{"formula": "perovskite SrTiO3 with 4 Bi for Sr and 4 Sc for Ti in 8 formula units", "case": "one quasi-random cell, stress-free, space group Cc, pseudocubic axes a ≤ b ≤ c, single domain at 0 K and fixed strain", "xc": "DFT-LDA", "remark": "the same calculation in r2SCAN+rVV10 missed its lab check; the cell is polar, so this may be a frozen ferroelectric's response; omits the quantum motion that keeps real SrTiO3 non-polar", "effective k value along a over ±1 MV/cm": 66.6, "field-induced polarization along a at 1 MV/cm (stiffer sense) [μC cm⁻²]": 5.19, "energy storage density (ESD) at 1 MV/cm in the stiffer of the ±a directions [J/cm³]": 2.42, "induced polarization P_ind (1 MV/cm, E ∥ a, softer sense) [μC cm⁻²]": 6.43, "energy storage density (ESD) at 1 MV/cm in the softer of the ±a directions [J/cm³]": 3.01}